| formula | system | theory | result |
|---|---|---|---|
| clean W(110) surface after addition of 7.1 H/nm² | recoil ejection of WH from the surface, single trajectory, E_recoil = 11.43 eV, whole-group kick of WH (shared ligands counted) outward along the normal, 10 W-W + 2 W-H + 2 H-W anchoring bonds, W depth 1.07 Å below the highest atom, 0.85 nm² cell at 0 K, departing fragment = kicked atoms + attached ligands − anything broken off | r²SCAN molecular dynamics | F_restore on the departing fragment, t = 16.19 fs 4.01 eV/Å; F_restore on the departing fragment, t = 31.59 fs 3.34 eV/Å; F_restore on the departing fragment, t = 50.23 fs 4.04 eV/Å; F_restore on the departing fragment, t = 71.83 fs 3.76 eV/Å; F_restore on the departing fragment, t = 95.65 fs 2.51 eV/Å; F_restore on the departing fragment, t = 127.57 fs 1.59 eV/Å |
| single-layer MoS2 in which S has been replaced by Cl at a density of 2.9 per square nanometre | recoil ejection of MoCl from the surface, Mo at z_top − 1.90 Å (z_top = highest atom), MoCl kicked as one unit along the outward normal with its shared ligands, bonded to the surface via 4 Mo-S, 1 Mo-Cl and 2 Cl-Mo, A = 1.40 nm², T = 0 K, 14.76 eV recoil, single trajectory, fragment = kicked atoms + ligands that went with them − any that came off | r²SCAN molecular dynamics | F_restore on the departing fragment, t = 12.87 fs 8.79 eV/Å; F_restore on the departing fragment, t = 25.24 fs 7.31 eV/Å; F_restore on the departing fragment, t = 40.58 fs 2.70 eV/Å; F_restore on the departing fragment, t = 60.83 fs 0.84 eV/Å; F_restore on the departing fragment, t = 78.66 fs 1.34 eV/Å; F_restore on the departing fragment, t = 100.09 fs 1.84 eV/Å |